We ran DFT-HSE06 on KHoTe2 (space group R-3m) (remark: 4f levels left out) and found that its calculated band gap is 1.93 eV.
When InMg<sub>2</sub>SbO<sub>6</sub> (space group R3, rhombohedral) is calculated with DFT-HSE06, the calculated band gap is 4.06 eV.
We ran DFT-HSE06 on Sr24TaNb15O64 (space group R3m) and found that its calculated band gap is 5.82 eV.
When chalcopyrite SnMgAs<sub>2</sub> is calculated with DFT-HSE06, the calculated band gap is 1.30 eV.